Simulation summary

V5Ag8Na2Rb5O20 [I-4] was studied in r2SCAN+rVV10, where its electrons' distance to the next band at their edge equals 0.61 eV, its holes' least distance to the next band, among the states near their edge equals 0.27 eV, its hole mass in the lightest direction equals 1.04 mₑ, its hole mass in the heaviest direction equals 2.56 mₑ, its distance from the holes' edge to the other spin's equals 0.00 eV and its holes' distance to the next band at their edge equals 0.61 eV.
Within r2SCAN+rVV10, TlGaS2O8F2 [P21/c] is found to have an electrons' distance to the next band at their edge of 0.58 eV, a holes' least distance to the next band, among the states near their edge of 0.03 eV, a hole mass in the lightest direction of 2.10 mₑ, a hole mass in the heaviest direction of 8.62 mₑ, a distance from the holes' edge to the other spin's of 0.00 eV and a holes' distance to the next band at their edge of 0.14 eV.
Ge5O25As6 [R-3] was studied in r2SCAN+rVV10, where its electrons' distance to the next band at their edge equals 1.84 eV, its holes' least distance to the next band, among the states near their edge equals 0.00 eV, its hole mass in the lightest direction equals 3.75 mₑ, its hole mass in the heaviest direction equals 10.05 mₑ, its distance from the holes' edge to the other spin's equals 0.00 eV and its holes' distance to the next band at their edge equals 0.00 eV.
alpha-Mg2C3 was studied in r2SCAN, where its electrons' distance to the next band at their edge equals 0.04 eV, its holes' least distance to the next band, among the states near their edge equals 0.00 eV, its hole mass in the lightest direction equals 0.55 mₑ, its hole mass in the heaviest direction equals 15.22 mₑ, its distance from the holes' edge to the other spin's equals 0.00 eV and its holes' distance to the next band at their edge equals 0.22 eV.